Calculated properties

* alpha-Al2O3 (R-3c), Mg on Al's site, charge +1, spin 1, about C1 symmetry, nucleus: Al with 6 O at 1.83 to 1.99 Å, 6.31 Å from the atom with the most spin: hybrid DFT (HSE06) (remark: the isotropic part lacks core polarization) isotropic component of the aluminum-27 hyperfine interaction -11.6 MHz, b(²⁷Al) = (A_∥ − A_iso)/2 0.43 MHz
* splitting of the silicon–hydrogen bond of Si(GeH3)(OH)2–H (a cluster mimicking SiGe) by the HF2⁻ anion in water, 3 additional explicit water molecules, 1 M etchant, associative mechanism: PBE0-D3(BJ)/SMD//B3LYP-D4 (remark: this method missed its lab check; the change with temperature is unreliable) log₁₀(k_TST/s⁻¹) per bond (80 °C, [etchant] = 1 M) 3.2
* SiOCH, modeled as methylated amorphous SiO2 with 2.8 Si-CH3 and 1.4 OH per nm², HfCl4 adsorbed on a full inhibitor layer of butylphosphonic acid (bound by BuPO3H2 + OH* → PC4H10O3* + H2O; 0.7 per nm²), 10 Pa gas pressure, 1.45 nm² cell: transition-state theory on r2SCAN+rVV10 (remark: not checked against measurements; one patch of a glass that a learned potential made; the slab may have a lower form; with estimated vibrations) log₁₀ of the equilibrium fractional surface coverage of the undissociated molecule at 250 °C, reactions excluded 0.0
* NO adsorbed on the clean, buckled-dimer Si(100)-p(2×2) surface, molecularly adsorbed at 0.85 per nm²: r2SCAN+rVV10 (remark: this method missed its lab check) ΔE_ads (negative means binding) -2.22 eV
* a-In–Ga–Zn–O with cation ratio In:Ga:Zn = 5:1:6, O atom (bonded to 2 In and 1 Zn; 3.73 Å from the defect) at interstitial H (charge -1; as a hydroxyl; nearest metals In at 2.5 Å, In at 2.6 Å, Zn at 2.6 Å, Zn at 2.7 Å and In at 2.9 Å): DFT (r2SCAN) (remark: not checked against measurements; a learned potential made the glass; it may ionize in a larger cell; metals trap two of the electrons, and in HSE06 such forms are almost never as stable as charge +1; includes a lasting rearrangement of the glass; without the cell's charged background, about 0.2 eV higher per unit of positive charge; with the core hole its sign may differ) O 1s binding energy shift without final-state effects, relative to the O average in the defect-free film -0.28 eV, initial-state ΔBE(O 1s) vs. the same atom without the defect -0.09 eV
* clean GaAs(111)A-2×2, reaction In(CH3)3(g) → In(CH3)2* + CH3* (dissociative adsorption; In(CH3)2 goes to the As atom and CH3 to the Ga atom) at two bonded surface atoms (bare Ga and bare As), 1.66 nm² cell: r2SCAN+rVV10 (remark: this method missed its lab check on barriers; no saddle was found; the barrier from the intact adsorbed state is unknown) forward barrier from the beginning of the reaction path 0.00 eV
* amorphous In-Zn oxide (In:Zn = 5:1), O atom (bonded to 3 In; 3.01 Å from the defect) at interstitial H (charge -1; as a hydroxyl; nearest metals In at 2.6 Å, In at 2.7 Å, In at 2.8 Å, In at 2.9 Å and In at 2.9 Å): DFT (r2SCAN) (remark: such values missed their lab check; a learned potential made the glass; it may ionize in a larger cell; metals trap two of the electrons, and in HSE06 such forms are almost never as stable as charge +1; includes a lasting rearrangement of the glass) ¹⁷O C_Q 5.10 MHz, η_Q 0.46
* gas-phase reaction Te(NEt2)2 + H2O → Te(NEt2)(OH) + HNEt2: transition-state theory on CCSD(T)//PBE0-D3(BJ) (remark: not checked against measurements; the barrier from the reactants' complex may be much higher) log10 of the pseudo-first-order rate constant in s⁻¹ at 100 Pa of co-reactant and 200 °C -2.3, log10 of the pseudo-first-order rate constant in s⁻¹ at 100 Pa of co-reactant and 300 °C -1.5, log10 of the pseudo-first-order rate constant in s⁻¹ at 100 Pa of co-reactant and 400 °C -1.0
* reaction HF + Sn(OH)3(OGa(OH)2(H2O)) → Ga(OH)3(H2O) + SnF(OH)3 in aqueous solution, 1 mol dm⁻³ in pure water, undissociated forms, no explicit solvent: ωB97M-V/SMD//B3LYP-D4 (remark: checked against only a few measurements; the continuum hydrates HF too weakly) Gibbs free energy of reaction at 25 °C -26.7 kJ mol⁻¹, electronic energy of reaction -3.4 kJ mol⁻¹
* the aqueous conversion of [Fe(C2O4)(OH)(H2O)3] (octahedral, sextet, ligand bound by 2 carboxyl O) to [Fe(C2O4)(OH)(H2O)2] (trigonal bipyramidal, sextet, ligand bound by 2 carboxyl O), balanced by liquid water; ligand, in any protonation state: oxalate: PBE0-D3(BJ)/SMD//B3LYP-D4 with no outer waters (remark: not checked against measurements) standard Gibbs energy change (ΔG°, 25 °C) 4.1 kJ mol⁻¹
* HfZrO4 (P-1), interstitial Ta, an ordered alloy: DFT (r2SCAN) (remark: this charge state isn't settled) nearest-neighbour Ta–O distance, charge state +3 2.03 Å
* amorphous fluorinated silicon oxide (SiOF) with 7 at.% fluorine (simulation cell Si36F8O68), reaction Si-F + NH3 → Si-NH2 + HF of one molecule with one Si-F bond, at one 1.58 Å bond picked as typical, with the attacked Si bonded to F at 1.58, O at 1.61, O at 1.61 and O at 1.61 Å, and the leaving F to 1 Si, at the transition state: r2SCAN+rVV10 (remark: the glass is a bond-switching model) imaginary vibrational frequency with the remaining glass atoms frozen 351 cm-1, r(Si_attacked–F_leaving) 2.25 Å, distance from the molecule-derived N to the attacked Si site 1.82 Å, distance between the N of the molecule and the transferred H 1.14 Å, F···H distance (leaving atom to transferred atom) 1.34 Å
* O2 molecule at an interstitial site in amorphous InGaZnO with an In:Ga:Zn ratio of 1:3:2, charge -1, as a superoxide ion, with O bonded to Ga at 2.02 Å, and O bonded to In at 2.17 Å: DFT (r2SCAN) (remark: a learned potential made the glass) d_O–O 1.325 Å, largest harmonic vibrational wavenumber with only the defect atoms free to move 1177 cm-1, avg. Bader charge per atom of that O -0.39 e
* amorphous InGaZnO4 surface bearing 6.9 OH per square nanometre, etch step *Zn + *OH + HF(g) + H2O(g) → *Zn-F + H2O(g) + H2O(g) (HF turning OH into H2O, with H2O as the proton's relay, with its F going to Zn), surface area of 1.16 nm² per cell: RPBE//r2SCAN+rVV10 (remark: not checked against measurements; a better way to the gas may need less; one patch of a glass that a learned potential made; the surface is metastable, as it has a lower form) E_des,total (both gaseous products) 1.36 eV
* gas-phase oxidative addition Rh(EtCp) + SiH2Cl2 → Rh(SiH2Cl)(EtCp)Cl: ωB97X-D3(BJ) Si–Cl distance in the product (broken bond) 2.92 Å, Mayer bond order (MBO) of the cleaved Si–Cl bond in the product 0.11, newly formed Rh–Si bond distance in the product 2.31 Å, MBO(Rh–Si) for the new bond in the product 0.90, newly formed Rh–Cl bond distance in the product 2.27 Å, MBO(Rh–Cl) for the new bond in the product 0.83
* gas-phase reaction Sc(OH)3 → Sc(OH)2 + OH: PBE0-D3(BJ) initial-state Sc-O bond length for the ligand that is lost 1.875 Å, total bond order to the leaving ligand (Wiberg-Mayer analysis) 0.91, relaxed bond force constant k_relaxed for the bond that dissociates 297 N/m, net Bader charge on the leaving group in the reactant -0.71 e, electronic dissociation energy with fragments kept at their geometries in the reactant 527 kJ mol⁻¹
* CuAl (C2/m), Al vacancy, the 4i Al site whose nearest neighbor is Cu at 2.50 Å, cell with β = 125°: RPBE + dilute-defect thermodynamics (remark: not checked against measurements) effective defect formation energy in the stoichiometric compound at low temperature 1.37 eV
* wz-Al0.83Sc0.17N with a cation-site In concentration of 4.17%, stress-free, Al38Sc8In2N48 SQS supercell, one configuration, monodomain: DFT (PBEsol) (remark: the same calculation in r2SCAN+rVV10 missed its lab check) d33 11.3 pm/V, d31 -4.5 pm/V, d15 -3.4 pm/V, d33,f (clamped film, along c) 7.21 pm/V
* polar orthorhombic (Pca21) ZrO2 with Bi on 12.5% of the cation sites and compensating vacancies on 3.12% of the O sites, stress-free, one quasi-random Zr28Bi4O62 cell, single domain, axis 1 the long one and 3 along the polarization as counted from fluorite: DFT (r2SCAN) (remark: not checked against measurements) C11 257 GPa, C22 312 GPa, C33 316 GPa, C23 109 GPa, C13 80 GPa, C12 107 GPa
* gas-phase dissociative electron attachment e⁻ + Nb(NtBu)Cl3 → NbCl3⁻ + NtBu: r2SCAN-D4//ωB97X-D3(BJ) (remark: not checked against measurements) thermochemical threshold E_th(0 K) 3.56 eV
* β-Si3N4(0001) with 6.0 NH2 and 6.0 NH per nm², surface N atom (bonded to 2 H and 2 Si; donating 2 H bonds to N; 1.4 Å below the adsorbate-free surface's top heavy atom) beside the adsorbed product of the step N-H* + WF6 → N-WF5* + HF, coverage 0.67 per nm²: HSE06 ΔSCF on r2SCAN+rVV10 geometries (remark: its lab check passed, but had no case like this; the product may have lower forms) N 1s BE (vs. E_vac of the adsorbate-free surface, one-point calibration to experiment) 403.02 eV, N 1s relative binding energy (substrate line set to zero) 2.58 eV
* cubic Al1 Co1 (Pm-3m, #221), freestanding 0.41 nm thick membrane with (111) surface orientation, made, 5 atomic layers thick, Al-terminated top and bottom, current in the [10-1] direction at 300 K, site-projected within atomic spheres: DFT (PBEsol) ballistic conductance projected onto layer 1 from the top (Al), normalised to the total 6.2 %, ballistic conductance projected onto layer 2 from the top (Co), normalised to the total 42.2 %, ballistic conductance projected onto layer 3 from the top (Al), normalised to the total 3.2 %
* tetragonal La7 Ni16 (I-42m, #121), after r2SCAN structural relaxation: PBEsol + Boltzmann transport with a constant mean free path (remark: not checked against measurements) transverse ordinary magnetoresistance Δρ/ρ_0 (three-axis mean, B × mean free path = 100 T·nm) 4.3 %, transverse ordinary magnetoresistance Δρ/ρ_0 (three-axis mean, B × mean free path = 1000 T·nm) 100 %, orbital Δρ_∥/ρ_0 averaged over three axes at Bℓ = 100 T·nm 2.1 %, orbital Δρ_∥/ρ_0 averaged over three axes at Bℓ = 1000 T·nm 35 %
* surface reaction COOH_ads → COH_ads + O_ads on single-crystal Ru(10-11): harmonic transition-state theory on optB88-vdW//rev-vdW-DF2 (remark: the same calculation in rev-vdW-DF2 missed its lab check on barriers) log10 of the forward rate constant in s⁻¹ at 200 °C 6.3, log10 of the forward rate constant in s⁻¹ at 300 °C 7.5, log10 of the forward rate constant in s⁻¹ at 400 °C 8.3, log10 of the reverse rate constant in s⁻¹ at 300 °C, per site at unit coverages -1.7
* polar orthorhombic Hf0.5Zr0.5O2(001) thin film (space group Pca2_1) with iridium (001) top and bottom electrodes shorted together, idealized single-domain stack with sharp interfaces, ordered alloy film of 8 cation planes, its in-plane lattice imposed on cubic close-packed Ir, polarization taken as the change from cubic fluorite: TASK on r2SCAN+rVV10 geometries (remark: not checked against measurements; the electrode is strained by up to 7.4%; an electrode reconstructed) out-of-plane electric field E_z inside the film (negative if antiparallel to P) 3.1 MV/cm
* gaseous MoF(NH2)⁺, quartet, cation of: amidofluoromolybdenum: ωB97X-D3(BJ) ZPE correction 0.737 eV, ω_min (harmonic) 162 cm-1, highest vibrational frequency in the harmonic approximation 3565 cm-1
* the reaction SiH3OC(CF3)(CHC(CF3)(O))* → hfac* + SiH3* on Rh(111), hfac: hexafluoroacetylacetonate: r2SCAN+rVV10//rev-vdW-DF2 (remark: the same calculation in rev-vdW-DF2 missed its lab check; it probably has a faster way to split; only an estimate, as no saddle converged; the slab's lower magnetic state isn't used; a reactant or product has no intact minimum) apparent activation energy relative to the gas-phase reactant -0.56 eV
* Sn at the Σ11 (332)[1-10] symmetric tilt grain boundary in bcc Mo, one solute atom per 0.93 nm²: DFT (r2SCAN) (remark: only its sign was checked against measurements) Rice-Wang embrittlement energy per solute atom, signed negative for embrittlers and positive for cohesion enhancers, solute not redistributed after cleavage -1.33 eV, change in work of separation per unit area (solute left in its as-cleaved position) -0.23 J m⁻²
* perovskite SrTiO3 with 3 Ba for Sr in 4 formula units, lowest arrangement found, (001) film at -3% biaxial strain, space group P4mm, pseudocubic axes a ≤ b: r2SCAN+rVV10 (remark: not checked against measurements; for one orientation of the dopants) lattice parameter a 3.859 Å, lattice constant b 3.859 Å, cell parameter along the c axis 4.168 Å, cell volume per formula unit 62.06 Å³, average cation–anion–cation bond angle between linked octahedra 171.9 °
* V_O near the a-HfO2/1L-WS2 interface, 1.1 Å into the amorphous HfO2 from interface 1, total charge 0, reaction: the O vacancy + H2 → 2 H on its cations: r2SCAN+rVV10 (remark: one path at one site in one model; only H's modes are counted, with one too many at the saddle; not checked against measurements) change in forward barrier height due to zero-point energy, for hydrogen -0.065 eV, zero-point correction to the forward migration or reaction barrier for ²H -0.046 eV, ΔE_ZPE,rev (H) -0.019 eV, zero-point correction to the reverse barrier with deuterium -0.013 eV, ZPE correction to ΔE_rxn with ordinary hydrogen (protium) -0.046 eV, ΔE_ZPE (reaction, D) -0.032 eV
* reaction MoClBr(g) + e⁻ → MoBr⁺(g) + Cl(g) + 2e⁻: PBE0-D3(BJ)//ωB97X-D3(BJ) (remark: not checked against measurements) thermochemical threshold E_th(0 K) 11.95 eV
* monoclinic HfO2 (P21/c), vacancy of Hf, charge -1, spin 1/2, about C1 symmetry, nucleus: Hf with 7 O at 2.05 to 2.24 Å, 5.77 Å from the atom with the most spin: hybrid DFT (HSE06) (remark: the state is in doubt; the isotropic part lacks core polarization) A_iso(¹⁷⁷Hf) 1.07 MHz, dipolar ¹⁷⁷Hf hyperfine coupling constant T (A∥ = a_iso + 2T) 0.09 MHz